formula; space group; method; lattice thermal conductivity in its best direction at 300 K by the Boltzmann equation in HSE06 [W/(m K)]
Sr2GaNbO6; I4/m, no. 87; HSE06; 4.51
SrB2O4; Pbcn, no. 60; HSE06; 9.56